* FePtSb6 (space group C2/m): HSE06 hybrid DFT calculated widest gap near the Fermi level 0.586 eV, calculated gap between filled and empty levels 0.586 eV
* RaCoO6At (space group P312), (11-20) surface, 5.2 Å film: DFT-LDA electron affinity 5.2 eV